Computed values

[r²SCAN] Fe6La12Sn (space group Im-3, #204): bulk modulus = 37 GPa